## Pd<sub>2</sub>NiIn in P4/mmm
LDA results
electronic density of states near the Fermi level (within about 0.2 eV): 1.030 states/eV per atom
average v<sub>F</sub>: 2.695 10⁵ m/s
spin polarisation near the Fermi level: -17.64 %
largest local magnetic moment (spin contribution): 0.203 μB

## Mg4IrPtAl2 in P-6m2, -1% biaxial strain in the (0001) plane
LDA results
electronic density of states near the Fermi level (within about 0.2 eV): 0.406 states/eV per atom

## Ti<sub>3</sub>MoAl<sub>2</sub> in P-3m1, +0.75% strain applied along the [0001] axis
r2SCAN results
remark: doubtful: the average over energy may be far from the value at the Fermi level itself, and can even change the other way
electronic density of states near the Fermi level (within about 0.2 eV): 0.402 states/eV per atom

## BaInP in P6<sub>3</sub>/mmc
rev-vdW-DF2 results
electronic density of states near the Fermi level (within about 0.2 eV): 0.469 states/eV per atom

## AgCuSe<sub>6</sub> in C2/m
r2SCAN+rVV10 results
electronic density of states near the Fermi level (within about 0.2 eV): 0.333 states/eV per atom

## VWB<sub>4</sub> in Pmmm, -2% strain applied along the [100] axis
r2SCAN results
electronic density of states near the Fermi level (within about 0.2 eV): 0.428 states/eV per atom
energy relative to the unstrained structure: 6.201 meV atom⁻¹
longitudinal stress in uniaxial tension (+) or compression (−): -11.94 GPa

## Rh<sub>2</sub>Al<sub>3</sub> in P-3m1
LDA results
electronic density of states near the Fermi level (within about 0.2 eV): 0.572 states/eV per atom

## Y4PtAl3 in Pmm2
LDA results
electronic density of states near the Fermi level (within about 0.2 eV): 0.863 states/eV per atom

## SbInPAs in R3m
SCAN results
electronic density of states near the Fermi level (within about 0.2 eV): 0.146 states/eV per atom

## RaSrCaFeS<sub>6</sub> in F-43m
r2SCAN results
electronic density of states near the Fermi level (within about 0.2 eV): 0.474 states/eV per atom
spin polarisation near the Fermi level: -27.51 %
largest local magnetic moment (spin contribution): 2.634 μB

## Fe<sub>3</sub>Co<sub>2</sub>Pt in P-3m1
r2SCAN results
electronic density of states near the Fermi level (within about 0.2 eV): 0.911 states/eV per atom
spin polarisation near the Fermi level: -70.89 %
largest local magnetic moment (spin contribution): 3.144 μB

## PrIrSi in P4/nmm
HISS results
electronic density of states near the Fermi level (within about 0.2 eV): 0.388 states/eV per atom
spin polarisation near the Fermi level: 66.36 %
largest local magnetic moment (spin contribution): 2.063 μB